Simulation summary

Crystal	System	Method	Remark	log10(s_r) at 300 °C, with s_r the reactive sticking coefficient without blocking by the layer
reaction H2O* → OH* + H* on Ru(0001) precovered with 1.3 hfac per nm²	1.59 nm² cell, hfac: hexafluoroacetylacetonate	harmonic transition-state theory on rev-vdW-DF2	this method missed its lab check on clean surfaces' barriers; the barrier may be too high, as the path starts above the reactants' lowest state; any barrier to entering the layer is left out	-3.3